Calculations on a free-standing (01-11) film of 6 cation layers cut from hexagonal (P-3m1) La2O3 (indexed on a 3.9 × 3.9 × 6.1 Å cell, 2×1 cell, with 1 × (O replaced by 2 Cl) on each face per 55 Å² cell) with r²SCAN+rVV10 (remark: not checked against measurements; the k-mesh can miss a band edge) yield an average bulk-based EA of the two surfaces of 3.15 eV.

Calculations on Ni at the coincidence interface of Cu(111) with Ta-terminated trigonal Ta2N(0001) (one solute atom per 0.72 nm², matched at 13:9 surface cells, rotated by 13.9°, Ta2N strained by -1.2% and -1.2%) with DFT (PBEsol) (remark: the same calculation in r2SCAN missed its lab check; an idealized interface, with no sites tried inside the Ta2N; the conductor would break within itself first) yield an effect of solute on work of separation, per solute atom, Rice-Wang (positive = cohesion-enhancing, negative = embrittling), Cu-side fracture surface carrying the solute of 0.25 eV.

Calculations on a Ga atom (bonded to 4 O; 3.10 Å from the defect) at an O vacancy holding one H (charge -1; as H on metal; the missing O was bonded to 3 Ga; nearest metals Ga at 1.8 Å, Ga at 1.8 Å, Ga at 1.9 Å, Zn at 3.6 Å and Ga at 3.6 Å) in a-GaZnO (Ga:Zn = 5:1) with DFT (r2SCAN) (remark: not checked against measurements; a learned potential made the glass; metals trap two of the electrons; without the cell's charged background, about 0.2 eV higher per unit of positive charge; with the core hole its sign may differ) yield an initial-state chemical shift of the Ga 1s binding energy from its mean in the defect-free film of -0.24 eV and an initial-state Ga 1s core-level binding energy shift relative to the same atom in the defect-free structure of -0.06 eV.

Calculations on an ordered monolayer of the thiol C7H8S (R-SH → RS* + H*, R = benzyl, H* on a surface anion) on alpha-phase Al2O3 with a clean exposed (0001) plane (grafting density 3.41 molecules/nm², 2 per simulation cell) with BEEF-vdW on rev-vdW-DF2 geometries (remark: this kind of calculation missed its lab check; such changes were mostly too negative) yield a coating-induced vacuum level shift without band bending of -0.02 eV.

With DFT (r2SCAN), we obtain for substitutional Pt on the Ti site in amorphous Ru50Ti50 (site average) (remark: not checked against measurements; a learned potential made the glass; only 1 site gave a value) a substitutional defect formation energy (bulk Pt and bulk Ti reservoirs) of -0.05 eV.

With DFT (LDA), we obtain for Pbca Hf0.5Zr0.5O2 doped with 6.25% Si on the cation sublattice plus 1.56% uncompensated vacancies on the O sublattice (cell and ions relaxed to zero stress, single Hf15Zr15Si2O63 SQS cell) (remark: not checked against measurements) a shortest pseudocubic lattice parameter of 4.951 Å, an intermediate-length cell edge in the pseudocubic setting of 5.000 Å and a length of the longest pseudocubic cell edge of 5.151 Å.

With PBE0-D3(BJ) on r²SCAN+rVV10 geometries, we obtain for one triplet O2 molecule in borosilicate glass (Si30B8O72 model, Si:B = 15:4) (at one cell's bottleneck, in a ring of 8 Si and 8 O atoms, centred 1.98 Å from the nearest atom of the undisturbed glass, closest contact O to B 2.60 Å) (remark: not checked against measurements; the glass is a bond-switching model; the search can miss sites where the gas takes an electron or reacts) an Ea for permeation (highest transition state on the easiest route through the glass vs. the free gas) of 0.61 eV and an activation energy for diffusion, from the most stable site to the top of the easiest path through the glass of 0.85 eV.

Calculations on wurtzite ZnO with Sn on 2.08% of the cation sites and compensating vacancies on 2.08% of the cation sites (stress-free, one quasi-random Zn46SnO48 cell, uniform polarization reversal through the layered hexagonal structure) with HSE06 on r²SCAN+rVV10 geometries yield a calculated VBM–CBM gap (at the transition state) of 2.71 eV.

With optB88-vdW//rev-vdW-DF2, we obtain for the reaction Co(tmeda)Cl2* → Co(tmeda)Cl* + Cl* on Si-terminated CoSi2(111) (tmeda: tetramethylethylenediamine) (remark: this method puts whole depositions too far uphill) a ΔE_rxn (species adsorbed separately) of -0.38 eV.

Calculations on a C atom (bonded to 2 H at 1.09 to 1.10 Å and 2 Si at 1.91 to 1.97 Å; bonded to the added H; 1.3 Å into the amorphous SiO2 from the interface at the Si face (0001) of 4H-SiC) at interstitial H (charge -1; 1.5 Å into the amorphous SiO2 from the interface at the Si face (0001) of 4H-SiC) in a stack of nitrided SiO2 layer on the basal faces of 4H-SiC with r²SCAN ΔSCF on HSE06 geometries (remark: atoms' shifts narrowly missed their lab check; one small model of the interface; includes a wider rearrangement of the stack; atoms move off their sites) yield a change in the same atom's C 1s binding energy on introducing the defect of -0.64 eV.

Calculations on substitutional Ir at the Co site 3.0 Å below the Co/Si-terminated CoSi(100) surface with rev-vdW-DF2 (remark: this method missed its lab check on pure metals; the clean slab may be magnetic) yield a substitution energy of Ir for Co relative to solid Ir and ferromagnetic bulk Co of 0.21 eV.

With harmonic transition-state theory on rev-vdW-DF2, we obtain for the reaction TaCp2* → Ta(cyclo[CCHCHCHCH])(Cp)* + H* on Si-terminated TaSi2(10-12) (remark: this method missed its lab check on barriers; an adsorbate's ring lies on the surface, and has nearly left its metal; the surface itself rearranges) a 300 °C reverse rate constant per site at unit coverages, log10(k/s⁻¹) of 1.4.